Simulation summary

| crystal | space group | system | functional | result |
|---|---|---|---|---|
| orthorhombic MnV5Co8Ga2 | Amm2 | - | r2SCAN | D(E) averaged from about 0.4 eV below to about 0.4 eV above EF 0.540 states/eV per atom; spin polarization near EF 87.03 %; maximum spin magnetic moment on a single atom 3.359 μB; mixing enthalpy with respect to I4/mmm Mn3Co4Ga and I4/mmm V3Co4Ga -14.72 meV per atom |
| Au2Bi3 | P63/mmc | - | SG4 | D(E) averaged from about 0.4 eV below to about 0.4 eV above EF 0.393 states/eV per atom |
| cubic ZrIr2Zn | Fm-3m | point defect V(Ir)^×, supercell of 32 atoms | r2SCAN | D(E) averaged from about 0.4 eV below to about 0.4 eV above EF 0.254 states/eV per atom |
| monoclinic ScTi2InC | P2/m | point defect Ta(Sc), sublattice concentration 1/6 | r2SCAN | D(E) averaged from about 0.4 eV below to about 0.4 eV above EF 0.654 states/eV per atom |